## tetragonal La2AuZn4Al3 (space group P-4m2)
r2SCAN results
optical absorption per unit volume of a small spherical particle in water between 400 and 700 nm: 17 μm²/μm³
optical absorption per unit volume of a small spherical particle in water between 700 and 1350 nm: 5.9 μm²/μm³

## orthorhombic ZrCu2Zn10 (space group Fmmm)
r2SCAN results
optical absorption per unit volume of a small spherical particle in water between 400 and 700 nm: 13 μm²/μm³
optical absorption per unit volume of a small spherical particle in water between 700 and 1350 nm: 4.5 μm²/μm³

## ZrNiGa (space group P-62m)
r2SCAN results
optical absorption per unit volume of a small spherical particle in water between 400 and 700 nm: 11 μm²/μm³
optical absorption per unit volume of a small spherical particle in water between 700 and 1350 nm: 3.5 μm²/μm³

## orthorhombic Ba3BiAs (space group Cmmm)
r2SCAN+rVV10 results
optical absorption per unit volume of a small spherical particle in water between 400 and 700 nm: 11 μm²/μm³
optical absorption per unit volume of a small spherical particle in water between 700 and 1350 nm: 2.4 μm²/μm³

## tetragonal MnPt6In (space group P4/mmm)
r2SCAN results
optical absorption per unit volume of a small spherical particle in water between 400 and 700 nm: 12 μm²/μm³
optical absorption per unit volume of a small spherical particle in water between 700 and 1350 nm: 4.6 μm²/μm³

## monoclinic Y2Ta3Si4 (space group P21/c)
r2SCAN results
optical absorption per unit volume of a small spherical particle in water between 400 and 700 nm: 13 μm²/μm³
optical absorption per unit volume of a small spherical particle in water between 700 and 1350 nm: 5.1 μm²/μm³

## orthorhombic ZrGe (space group Cmcm)
r2SCAN results
optical absorption per unit volume of a small spherical particle in water between 400 and 700 nm: 14 μm²/μm³
optical absorption per unit volume of a small spherical particle in water between 700 and 1350 nm: 5.5 μm²/μm³

## orthorhombic Pd4Cu3Au (space group Pmma)
r2SCAN results
optical absorption per unit volume of a small spherical particle in water between 400 and 700 nm: 19 μm²/μm³
optical absorption per unit volume of a small spherical particle in water between 700 and 1350 nm: 4.6 μm²/μm³

## orthorhombic CrNiRhIr (space group Pmm2)
r2SCAN results
optical absorption per unit volume of a small spherical particle in water between 400 and 700 nm: 9.0 μm²/μm³
optical absorption per unit volume of a small spherical particle in water between 700 and 1350 nm: 3.0 μm²/μm³

## monoclinic Pd4GaBi5 (space group C2/m)
r2SCAN results
optical absorption per unit volume of a small spherical particle in water between 400 and 700 nm: 15 μm²/μm³
optical absorption per unit volume of a small spherical particle in water between 700 and 1350 nm: 4.6 μm²/μm³

## Sr3Rh2Ge7 (space group Cmmm)
r2SCAN results
optical absorption per unit volume of a small spherical particle in water between 400 and 700 nm: 21 μm²/μm³
optical absorption per unit volume of a small spherical particle in water between 700 and 1350 nm: 5.4 μm²/μm³

## tetragonal MnFeAl (space group I4mm)
r2SCAN results
optical absorption per unit volume of a small spherical particle in water between 400 and 700 nm: 19 μm²/μm³
optical absorption per unit volume of a small spherical particle in water between 700 and 1350 nm: 7.3 μm²/μm³

## tetragonal LaRhPdGe2 (space group P4/nmm)
r2SCAN results
optical absorption per unit volume of a small spherical particle in water between 400 and 700 nm: 20 μm²/μm³
optical absorption per unit volume of a small spherical particle in water between 700 and 1350 nm: 6.3 μm²/μm³

## tetragonal La4HfN5 (space group I4)
r2SCAN results
optical absorption per unit volume of a small spherical particle in water between 400 and 700 nm: 6.8 μm²/μm³
optical absorption per unit volume of a small spherical particle in water between 700 and 1350 nm: 12 μm²/μm³

## CsCl-type YSb
r2SCAN+rVV10 results
optical absorption per unit volume of a small spherical particle in water between 400 and 700 nm: 11 μm²/μm³
optical absorption per unit volume of a small spherical particle in water between 700 and 1350 nm: 13 μm²/μm³

## orthorhombic Y6Si5 (space group Ibam)
r2SCAN results
optical absorption per unit volume of a small spherical particle in water between 400 and 700 nm: 15 μm²/μm³
optical absorption per unit volume of a small spherical particle in water between 700 and 1350 nm: 5.4 μm²/μm³